Q: What does PBEsol give for AuCoIn (P63/mmc)?
A: The cell parameter a is 4.448 Å, the cell length c is 5.486 Å, the mass density is 13.10 g cm⁻³ and the mean nearest-neighbor separation is 2.626 Å.

Task: estimate the PBE+D3(BJ) result for Ga<sub>3</sub>InSe<sub>2</sub>Te<sub>2</sub> (P3m1).
Answer: cell parameter a 3.992 Å, cell length c 16.50 Å, mass density 5.376 g cm⁻³, mean nearest-neighbor separation 2.580 Å, shortest In nearest-neighbour distance 2.611 Å and longest In bond length in the first coordination shell 2.652 Å

Q: What does PBE give for a 2D sheet of GeO<sub>2</sub>Sn (uniaxially strained by +1.2% along a shortest lattice vector)?
A: The cell parameter a is 5.117 Å, the lattice parameter b is 5.492 Å, the mean nearest-neighbor separation is 1.994 Å, the distance between the outermost atomic planes is 2.560 Å, the shortest Ge nearest-neighbour distance is 1.933 Å and the longest Ge bond length in the first coordination shell is 1.984 Å.

Task: estimate the LDA result for CaCeCuO<sub>4</sub> (Aem2) (biaxial ε<sub>∥</sub> = +0.5%, (001) plane).
Answer: cell parameter a 5.491 Å, lattice parameter b 5.115 Å, cell length c 11.95 Å, mass density 6.089 g cm⁻³, mean nearest-neighbor separation 2.033 Å and shortest Ca nearest-neighbour distance 2.204 Å

Q: What does PBE give for Cl<sub>4</sub>Li<sub>2</sub>Mn (Fmmm)?
A: The cell parameter a is 7.265 Å, the lattice parameter b is 7.267 Å, the cell length c is 10.48 Å, the mass density is 2.529 g cm⁻³, the mean nearest-neighbor separation is 2.524 Å and the shortest Li nearest-neighbour distance is 2.574 Å.

Task: estimate the PBEsol result for Cr (Im-3m) (pressure: 3 GPa).
Answer: cell parameter a 2.806 Å, mass density 7.814 g cm⁻³, mean nearest-neighbor separation 2.430 Å, shortest Cr nearest-neighbour distance 2.430 Å, longest Cr bond length in the first coordination shell 2.430 Å and relative volume variation -1.029 %
When Cr (Im-3m) at ambient pressure is measured, the density is 7.19 g/cm³ (at STP). When Cr (bcc, Im-3m) at ambient pressure is measured, a = 2.88 Å (298 K).

Task: estimate the rev-vdW-DF2 result for BN (Fmm2) (biaxial ε<sub>∥</sub> = +3%, (010) plane).
Answer: cell parameter a 2.589 Å, lattice parameter b 6.607 Å, cell length c 4.478 Å, mass density 2.151 g cm⁻³, mean nearest-neighbor separation 1.494 Å and shortest N nearest-neighbour distance 1.494 Å
When unstrained BN (hexagonal B12) is measured, the density is 2.25 g/cm³ (X-ray density).

Q: What does r2SCAN give for Cd<sub>2</sub>PbSeTe<sub>2</sub> (Imm2)?
A: The cell parameter a is 4.576 Å, the lattice parameter b is 4.753 Å, the cell length c is 20.29 Å, the mass density is 5.765 g cm⁻³ and the mean nearest-neighbor separation is 2.812 Å.

Q: What does LDA give for HfO<sub>8</sub>Zr<sub>3</sub> (P4/mmm) (pressure: 4.5 GPa)?
A: The cell parameter a is 3.520 Å, the cell length c is 9.955 Å, the mass density is 7.811 g cm⁻³ and the mean nearest-neighbor separation is 2.155 Å.

Task: estimate the PBE result for Al<sub>3</sub>C<sub>3</sub>Ti (P6<sub>3</sub>/mmc) (biaxial ε<sub>∥</sub> = +1%, (0001) plane).
Answer: cell parameter a 3.343 Å, cell length c 16.25 Å, mass density 3.481 g cm⁻³, mean nearest-neighbor separation 2.051 Å, shortest Al nearest-neighbour distance 1.930 Å and longest Al bond length in the first coordination shell 2.048 Å

Q: What does PBE give for CaCdZn (Ima2) (biaxial ε<sub>∥</sub> = +3%, (001) plane)?
A: The cell parameter a is 4.928 Å, the lattice parameter b is 8.256 Å, the cell length c is 7.346 Å, the mass density is 4.842 g cm⁻³, the mean nearest-neighbor separation is 2.918 Å and the shortest Cd nearest-neighbour distance is 2.811 Å.

Task: estimate the PBEsol result for rutile O<sub>2</sub>Sn (P4<sub>2</sub>/mnm) (biaxial ε<sub>∥</sub> = +0.8%, (001) plane).
Answer: cell parameter a 4.811 Å, cell length c 3.199 Å, mass density 6.759 g cm⁻³, mean nearest-neighbor separation 2.073 Å, shortest Sn nearest-neighbour distance 2.073 Å and longest Sn bond length in the first coordination shell 2.084 Å
When unstrained O2Sn (P42/mnm) is measured, the density is 6.99 g/cm³. When unstrained O2Sn (tetragonal, P42/mnm) is measured, a = 4.737, c = 3.186 Å.